Simulation summary

According to DFT-PBE, ZnTi4SiC2 (space group P-6m2, No. 187) has a cell parameter a of 3.057 Å, a lattice parameter c of 13.28 Å, a D_calc of 4.774 g cm⁻³ and an average distance from each atom to its closest neighbor of 2.279 Å.